Computed values

Q: What does r2SCAN ΔSCF give for Ca on Zr's site next to interstitial H in monoclinic ZrO2 (P21/c) (charge -1, atom: Ca with 1 H at 2.19 Å and 7 O at 2.25 to 2.38 Å, part of the defect) (remark: such values missed their lab check, which had only other elements)?
A: The ΔEB(Ca 2p) relative to Ca_Zr (q = -2) is 0.34 eV, the Ca 2p initial-state CLS vs. Ca_Zr (q = -2) is 0.36 eV and the core-hole screening contribution to the Ca 2p binding-energy shift with respect to substitutional Ca_Zr with charge -2 is -0.02 eV.

Task: estimate the r2SCAN ΔSCF result for Ca on La's site next to F on O's site in rhombohedral LaAlO3 (R-3c) (charge 0, atom: Ca with 1 F at 2.51 Å, 11 O at 2.52 to 2.87 Å and 2 Al at 3.15 Å, part of the defect) (remark: such values missed their lab check, which had only other elements).
Answer: ΔEB(Ca 2p) relative to Ca_La (q = -1) 0.27 eV, Ca 2p initial-state CLS vs. Ca_La (q = -1) 0.24 eV and core-hole screening contribution to the Ca 2p binding-energy shift with respect to substitutional Ca_La with charge -1 0.03 eV

Task: estimate the PBEsol ΔSCF on r2SCAN geometries result for the Ca–Hf complex (Ca_Y–Hf_Y) in cubic yttria (charge 0, on the Y site with 6 O at 2.25 to 2.33 Å and the Y site with 6 O at 2.28 Å, atom: Ca with 6 O at 2.35 to 2.46 Å, part of the defect) (remark: such values missed their lab check, which had only other elements).
Answer: ΔEB(Ca 2p) relative to Ca_Y (q = -1) 0.36 eV

Q: What does r2SCAN ΔSCF give for the Ca–S complex (Ca_Hf–S_O) in baddeleyite-type hafnia (charge +2, on the O site with 3 Hf at 2.04 to 2.14 Å, atom: Ca with 6 O at 2.13 to 2.34 Å and 1 S at 2.82 Å, part of the defect) (remark: such values missed their lab check, which had only other elements)?
A: The ΔEB(Ca 2p) relative to Ca_Hf (q = -2) is 1.79 eV, the Ca 2p initial-state CLS vs. Ca_Hf (q = -2) is 1.85 eV and the core-hole screening contribution to the Ca 2p binding-energy shift with respect to substitutional Ca_Hf with charge -2 is -0.06 eV.